Simulation summary

## Na2TcI6 (R-3)
vdW-DF3-opt1 results
formation energy from the elements: -0.86 eV per atom

## RuMnCaSi2 (I-4m2), Ge replacing Si (GeSi), substituted fraction x = 1/10
r²SCAN+rVV10 results
remark: doubtful: it includes the strain energy of another functional's geometry
substitution energy E_sub: 0.23 eV